{"formula": "ZrCl4 adsorbed on GaN(0001), with three F for every four top Ga atoms", "case": "coverage 0.95 per nm², intact", "xc": "rev-vdW-DF2//r2SCAN+rVV10", "remark": "not checked against measurements; the slab has an unscreened polarization field; a bond of the surface opens", "adsorption energy, negative when adsorption is favourable [eV]": -2.51}
{"formula": "wurtzite Al0.67Sc0.33N(0001) film sandwiched between two Mo(110) electrodes under short-circuit boundary conditions", "case": "8 cation planes thick, ordered alloy with zigzag chains of the rarer cation, bcc Mo strained to fit the film, single domain, with Ga in place of all the outermost cations at its top interface", "xc": "PBEsol on r2SCAN+rVV10 geometries", "remark": "not checked against measurements; an interface reacted; such voltages were far off in lab checks, mostly with the wrong sign", "built-in potential difference at zero D field (electron SBH, top minus bottom) [V]": 0.10}
{"formula": "wurtzite-type GaN with beryllium substituted on 4.17% and germanium on 4.17% of the cation sites", "case": "0 GPa, Ga44Be2Ge2N48 quasirandom supercell, single configuration, one polar domain", "xc": "r²SCAN", "remark": "not checked against measurements", "piezoelectric stress coefficient e33 [C/m²]": 0.68, "piezoelectric stress coefficient e31 [C/m²]": -0.38, "piezoelectric stress coefficient e15 [C/m²]": -0.26, "substrate-clamped piezoelectric coefficient (e31,f) [C/m²]": -0.54}
{"formula": "cyclopentadienyl transfer from adsorbed Al(CH3CH(CH2)CH3)(Cp) to the Al/Ru-terminated RuAl(110) surface to leave adsorbed Al(CH3CH(CH2)CH3)", "xc": "r2SCAN+rVV10//rev-vdW-DF2", "remark": "the same calculation in rev-vdW-DF2 missed its lab check; an adsorbate's ring lies on the surface, and has nearly left its metal; the slab's lower magnetic state isn't used", "Ea from the adsorbed reactant [eV]": 0.14}
{"formula": "quartz-type GeO2", "case": "Al substitutional on Ge (Al_Ge), charge +1, spin 1, about C2 symmetry, nucleus: Ge with 4 O at 1.72 to 1.75 Å, 3.76 Å from the atom with the most spin, mean of 2 alike", "xc": "DD-PBE0 on HSE06 geometries", "nuclear quadrupole coupling constant CQ of ⁷³Ge [MHz]": 12.0, "net spin within the atom's Voronoi cell [electrons]": 0.000}
{"formula": "hydroxylated β-Ga2O3 substrate, (010) face, OH site density 5.8 nm^-2 (terminal) and 5.8 nm^-2 (bridging)", "case": "reaction O-GaEt2* + O3 → O-GaEt(CH2CH2-OOOH)* (oxidant's insertion; following O-H* + GaEt3 → O-GaEt2* + C2H6; the grafted Ga is bonded to one O and one OH of the surface), surface supercell of 1.37 nm²", "xc": "RPBE//r2SCAN+rVV10", "remark": "not checked against measurements; a higher saddle may lie on the way; a lower path may exist; an electron probably moves on adsorption; its electronic state is in doubt; one determinant describes ozone poorly; the surface has already gained unpaired spins", "Ea (relative to the adsorbed state) [eV]": 0.80}
{"formula": "gas-phase dissociation Co(NH2)(iPr-amd)⁻ → Co(NH2) + iPr-amd⁻", "case": "iPr-amd: N,N'-diisopropylacetamidinato", "xc": "ωB97M-V//ωB97X-D3(BJ)", "remark": "not checked against measurements; spin-contaminated", "E_diss at 0 K [eV]": 2.48}
{"formula": "the reactant complex of the gas-phase abstraction Ti(CH3CH(CH3)O)4 + CH3 → Ti(CH3CH(CH2)O)(CH3CH(CH3)O)3 + CH4", "case": "doublet", "xc": "PBE0-D3(BJ)//ωB97X-D3(BJ)", "remark": "not checked against measurements", "relative enthalpy at 298 K (vs. separated reactants) [kJ/mol]": -6.8}
{"formula": "HF + Ge(GeH3)2(OGeH3)2 reaction yielding GeF(GeH3)(OGeH3)2 + GeH4 in water", "case": "undissociated species, c = 1 mol/L, pure H2O as implicit solvent only", "xc": "r2SCAN-D4/SMD//B3LYP-D4", "remark": "checked against only a few measurements; the continuum hydrates HF too weakly", "free-energy change ΔG from reactants to products at 25 °C [kJ/mol]": -57.6}
{"formula": "wurtzite AlN", "case": "Ni substitutional on Al (Ni_Al), q = -2, S = 1/2, n_def = 1 × 10²⁰ cm⁻³, no scattering by free electrons or holes", "xc": "r2SCAN + T-matrix and Boltzmann transport", "remark": "this method missed its lab check on dopants that give free carriers; the defect's scattering is probably a little low; leaves out scattering by the defect's spin or reorientation", "defect contribution to the mean phonon scattering rate at 2 THz [ns⁻¹]": 1.1, "defect contribution to the mean phonon scattering rate at 3 THz [ns⁻¹]": 190, "defect contribution to the mean phonon scattering rate at 4 THz [ns⁻¹]": 61, "defect contribution to the mean phonon scattering rate at 6 THz [ns⁻¹]": 88, "defect contribution to the mean phonon scattering rate at 8 THz [ns⁻¹]": 140, "defect contribution to the mean phonon scattering rate at 12 THz [ns⁻¹]": 140}
{"formula": "the gas-phase ligand exchange MoO2(acac)2 + SiH2Cl2 → MoO2(acac)Cl + SiH2ClOC(CH3)(CHC(CH3)(O))", "case": "acac: acetylacetonate", "xc": "PBE0-D3(BJ)//ωB97X-D3(BJ)", "remark": "not checked against measurements", "molar reaction enthalpy ΔrH at T = 298 K [kJ/mol]": 24.0}
{"formula": "pristine (110) facet of Mo", "case": "ordered monolayer of the sulfonic acid C6H6O3S (R-SO3H → RSO3* + ½ H2, R = phenyl), coverage 4.09 molecules nm⁻², 2 per surface cell", "xc": "BEEF-vdW on rev-vdW-DF2 geometries", "remark": "not checked against measurements", "energy of reaction per attached molecule starting from the unfunctionalised substrate and the gas (negative if downhill) [eV]": -2.48, "work function of the surface without the monolayer [eV]": 4.80}
{"formula": "Ru2Al3", "sg": "I4/mmm, no. 139", "case": "Cr substitutional on Ru (Cr_Ru)", "xc": "PBEsol on r2SCAN geometries", "remark": "not checked against measurements", "heat of solution of chromium (references: bulk Cr and bulk Ru) [eV]": 1.57}
{"formula": "reaction Ni(Me-amd)2* → Ni(Me-amd)* + Me-amd* on Al-terminated NiAl(100)", "case": "Me-amd: N,N'-dimethylacetamidinate", "xc": "r2SCAN+rVV10//rev-vdW-DF2", "remark": "this method puts whole depositions too far uphill", "ΔE_rxn (species adsorbed separately) [eV]": -0.75}
{"formula": "hydroxylated monoclinic HfO2(-111), with 2.3 terminal OH and 2.3 bridging OH per nm², after adding 3.1 HF per nm²", "case": "one impact of a neutral 25 eV Ar atom, incident along the normal, on a line that passes 0.31 Å from Hf 2.1 Å below the top and 1.68 Å from O 1.6 Å below the top, slab at 0 K", "xc": "r2SCAN molecular dynamics", "remark": "not checked against measurements; one trajectory, not a mean", "number of broken bonds remaining in the slab": 0.00}
{"formula": "V_O near the interface of an amorphous Al2O3 layer on bixbyite In2O3(001)", "case": "4.8 Å into the bixbyite In2O3 from interface 2, at a site bonded to 4 In, Fermi level at the VBM of bixbyite In2O3, against O2 molecules", "xc": "r²SCAN", "remark": "one site in one model; not checked against measurements", "E^f (q = 0) [eV]": 4.11}